Calculated properties

Task: estimate the BLYP result for FeNiPt2 [P4/mmm].
Answer: electronic DOS in a window of about ±0.4 eV centered on the Fermi energy 0.940 states/eV per atom, near-E_F spin polarization -53.51 % and highest spin moment of any atom 3.066 Bohr magnetons

Task: estimate the r²SCAN result for Ni-site Au (Au_Ni) (site 7 of 8) in Ni8GeSi3 [Pm] (12.5% Au-doped).
Answer: electronic DOS in a window of about ±0.4 eV centered on the Fermi energy 0.421 states/eV per atom

Q: What does PW91 give for AgLi5AlSn [R3m]?
A: The electronic DOS in a window of about ±0.4 eV centered on the Fermi energy is 0.322 states/eV per atom.

Task: estimate the r²SCAN result for Hf-site Ta (Ta_Hf) in BaHfAl4 [F-43m] (substituted fraction x = 1/4).
Answer: electronic DOS in a window of about ±0.4 eV centered on the Fermi energy 0.542 states/eV per atom

Task: estimate the r²SCAN result for Cd-site In (In_Cd) (site 2 of 3) in BaCd11 [I41/amd] (substituted fraction x = 1/22).
Answer: electronic DOS in a window of about ±0.4 eV centered on the Fermi energy 0.309 states/eV per atom

Q: What does r²SCAN give for Mg4Ag5Cd [P4/mmm]?
A: The electronic DOS in a window of about ±0.4 eV centered on the Fermi energy is 0.263 states/eV per atom.

Task: estimate the GGA-PBEsol result for Hf2CSi [Imm2].
Answer: electronic DOS in a window of about ±0.4 eV centered on the Fermi energy 0.652 states/eV per atom

Task: estimate the GGA-PBEsol result for Zr2CN [P4/mmm].
Answer: electronic DOS in a window of about ±0.4 eV centered on the Fermi energy 0.255 states/eV per atom, Voigt–Reuss–Hill shear modulus 180.4 GPa, modulus of elasticity (Hill average) 437.7 GPa and mixing energy relative to ZrN and ZrC in the Fm-3m structure -44.72 meV/atom

Task: estimate the TPSS result for neutral antisite Al on the P sublattice (Al_P) in Al2NP [R-3m] (periodic cell with 28 atoms).
Answer: electronic DOS in a window of about ±0.4 eV centered on the Fermi energy 0.138 states/eV per atom

Q: What does r²SCAN give for a neutral In vacancy defect (Vac_In) (next to 8 In and 4 La) in LiLaIn6 [P4/mmm] (periodic cell with 32 atoms)?
A: The electronic DOS in a window of about ±0.4 eV centered on the Fermi energy is 0.455 states/eV per atom.

Task: estimate the rev-vdW-DF2 result for neutral antisite Mo on the S sublattice (Mo_S) in MoVS2Se2 [P-6m2] (periodic cell with 24 atoms).
Answer: electronic DOS in a window of about ±0.4 eV centered on the Fermi energy 0.519 states/eV per atom, total magnetic moment per cell 0.002 Bohr magnetons and highest spin moment of any atom 0.001 Bohr magnetons

Q: What does PBE+D3(BJ) give for TaMoS4 [P-3m1] (remark: doubtful)?
A: The electronic DOS in a window of about ±0.4 eV centered on the Fermi energy is 0.319 states/eV per atom.